Computed values

Ta(CH₃O)₅* + NH* formation from Ta(CH₃O)₅(NH)* on the (101̄1) plane of ε-TaN with a terminating N layer / harmonic transition-state theory on RPBE//rev-vdW-DF2 (remark: a much lower path may exist) / log10 of the forward rate coefficient in s⁻¹ at 200 °C -4.8 / log10 of the forward rate coefficient in s⁻¹ at 300 °C -1.5 / log10 of the forward rate coefficient in s⁻¹ at 400 °C 0.8 / log10 kb (s⁻¹ per site, unit coverages) at 300 °C -12.4